- gas-phase electron-impact dissociative ionization BH(NH3) + e⁻ → H⁺ + B(NH3) + 2e⁻: CCSD(T)//ωB97X-D3(BJ) (remark: not checked against measurements; a ground state's spin is unsure; spin-contaminated) 0 K thermochemical threshold energy 17.14 eV
- the gas-phase reaction Hf(CH3O)(MeCp)2(CH3) + cyclo[NHSiH2NHSiH2] → Hf(cyclo[NSiH2NHSiH2])(CH3O)(MeCp)2 + CH4, second reactant: a molecular model of a silazane ring of two Si; surface modeled: silicon nitride: ωB97M-V//ωB97X-D3(BJ) (remark: not checked against measurements; a structure keeps a stray imaginary mode) ΔH‡(298 K) relative to separated reactants on the singlet surface 60.5 kJ mol⁻¹
- Si0.5Ge0.5(100)-(2×1), with one H on each dimer atom, reaction Si2H6 → SiH2(SiH3)* + H* (opening one of the surface's Si-Ge bonds), 1.22 nm² cell: r2SCAN+rVV10 (remark: one random arrangement of the alloy) d_TS(Si–Ge) of the bond formed in the reaction 3.46 Å, d_TS(H–Si) of the bond formed in the reaction 1.74 Å, d_TS(Si–H) of the bond cleaved in the reaction 1.55 Å, d_TS(Ge–Si) of the bond cleaved in the reaction 3.39 Å, lower bound on the saddle-point imaginary frequency 137 cm-1, ZPE correction to the transition-state energy, relative to the separated reactants 0.00 eV
- alpha-molybdenum disilicide: optB88-vdW change in equilibrium volume relative to rev-vdW-DF2 1.4 %
- OH-terminated 4H-SiC(0001) (one OH per surface Si atom), band of the O-H stretch of hydrogen-bonded OH bonded to Si (3 modes per cell) at the reacting site before the step O-H* + SiMe3(NMe2) → O-SiMe3* + HNMe2, supercell cross-section 1.0 nm²: r2SCAN+rVV10 (remark: an idealized termination) d_avg of the bonds involved in the stretching mode 0.971 Å, longitudinal Cartesian force constant between the bonded atoms 45.4 eV/Å², HB length (H...O) 2.14 Å
- (001)Si/SiO2 structure (model no. 3), Si atom (bonded to 1 O at 1.64 Å and 3 Si at 2.32 to 2.34 Å; 2.4 Å into the Si from the interface) in a stack: HSE06 ΔSCF (remark: atoms' shifts narrowly missed their lab check; one small model of the interface; the frozen core made Si's shifts 12% too large in test molecules) ΔE_B(Si 2p) referenced to the average line position inside the silicon 0.52 eV
- ZB indium phosphide, complex of a missing P atom and a missing In atom, charge -1, spin 1/2, about C3v symmetry, nucleus: In with 4 P at 2.56 to 2.58 Å, 4.01 Å from the atom with the most spin, mean of 6 alike: HSE06 (remark: this charge is never the stable one) spin-up minus spin-down electron count in the atom's Voronoi cell 0.006 electrons, s contribution to the site's PAW-sphere spin magnetisation 0.001 electrons, p-projected spin magnetization within the atom's PAW sphere 0.003 electrons, d-projected spin magnetization within the atom's PAW sphere 0.001 electrons
- symmetric tilt boundary on the (22-41) plane of hcp osmium, rotation axis [1-100]: r2SCAN (remark: this method missed its lab check) grain-boundary energy γ_GB 2.394 J/m^2, area-normalized excess volume 0.29 Å
- gas-phase ion-pair formation e⁻ + InCl2(NMe2) → InCl2⁻ + NMe2⁺ + e⁻: ωB97M-V//ωB97X-D3(BJ) (remark: not checked against measurements; a ground state's spin is unsure; the ion is taken intact, though it has a lower isomer) 0 K thermochemical threshold energy 7.88 eV
- adsorbed NbCl5 on amorphous HfO2 at an OH coverage of 6.7 groups per nm², not dissociated, surface concentration 0.84E14 cm-2: ωB97M-V//r2SCAN+rVV10 (remark: not checked against measurements; one small patch, and a learned potential made the glass; a bond of the surface opens) adsorption energy, negative when adsorption is favourable -2.46 eV
- CuAu-I ordered InGaAs2 (space group P-4m2), interstitial B, an ordered alloy, in the lowest form on its migration path: HSE06 (remark: not checked against measurements) relaxation volume in charge state +1 with the Fermi level at the valence band maximum 19.3 Å3, relaxation volume for q = +1, E_F at the CBM 36.0 Å3
- am-SiO2 with a surface OH concentration of 4.1 per nm², Si atom (in F2Si; bonded to 2 F, and to O and Si of the surface) of reacted SiF2 (inserted into a surface Si-O bond), surface concentration Γ = 0.69 nm⁻²: HSE06 ΔSCF on r2SCAN+rVV10 geometries (remark: its lab check passed, but had no case like this; one small patch, and a learned potential made the glass; the surface is metastable, as it has a lower form; other products may be lower) binding energy E_b of the silicon 2p3/2 level with respect to the vacuum level of the surface without adsorbates (calibrated to one measured line) 108.63 eV, silicon 2p3/2 core-electron binding energy shift (ΔCEBE) from the same level in the substrate -0.28 eV